Task: estimate the r2SCAN+rVV10//rev-vdW-DF2 result for the reaction CHCHC(O)CHC* → CCHC(O)CHC* + H* on Ru(0001) (remark: not checked against measurements).
Answer: reaction energy (each species adsorbed separately) -0.31 eV

Q: What does optB88-vdW//rev-vdW-DF2 give for cyclo[CH(O)CHCHCHCHCH]* + O* → cyclo[CCH(O)CHCHCHCH]* + OH* on Mo(111) (remark: not checked against measurements)?
A: The reaction energy (each species adsorbed separately) is 0.41 eV.

Q: What does RPBE//rev-vdW-DF2 give for the decomposition of surface-bound CH₂C(O)CHC(CH₂)O to surface-bound CH₂C(O)CHC(CH)O and H on Rh(111) with 3.0 coadsorbed I atoms per nm² (periodic surface cell of 1.01 square nanometres) (remark: not checked against measurements)?
A: The reaction energy (each species adsorbed separately) is 0.17 eV.

Q: What does RPBE//rev-vdW-DF2 give for SiCl(CH₃)₃* dissociation to Si(CH₃)₃* + Cl* at the (110) surface of tungsten (remark: not checked against measurements)?
A: The reaction energy (each species adsorbed separately) is -0.94 eV.